Computed values

Compound; Symmetry; Case; Theory; Remark; Result; measured
wurtzite gallium phosphide; #186; -; PBE; doubtful; "mean high-frequency relative permittivity 10.34; directionally averaged long-wavelength refractive index 3.215"; GaP (F-43m): electronic permittivity = 9.1 (300 K), refractive index = 3.3 (at 1-2 THz)
CdHgSSe; #156; -; PET-OMAD-S+D3(BJ) (machine-learned potential); -; heat of formation -0.36 eV/atom; -
Sn3SiC4; Amm2; Ima2 order; MACE-MPA-0 (machine-learned potential); -; relative energy E_rel (reference: P-43m ordering) 36.62 meV per atom; -
WMo2N3; P63/mmc; -; PBEsol; -; average volume per atom 9.8 A^3/atom; -
niobium(V) oxide; #10; uniaxially strained by -1% along [010]; PBE; -; "hole effective mass m_h* harmonically averaged over directions 1.905 mₑ; E_strained − E_unstrained 1.571 meV per atom; uniaxial normal stress (compression negative) -3.586 GPa"; -
CsSnI2Br; #123; +0.8% (001) biaxial strain; LDA; -; strain component in the direction normal to (001) -0.198 %; -
TiW2HfSi4; #25; -; SevenNet-l3i5 (machine-learned potential); -; heat of formation -0.31 eV/atom; -
HfPtSSe3; #156; sheared by +4.5% between the [11-20] and [0001] axes; PBE+D3(BJ); -; "D(E) averaged from about 0.2 eV below to about 0.2 eV above E_F 0.111 states/eV per atom; E_strained − E_unstrained 2.504 meV per atom; shear stress component 0.793 GPa"; -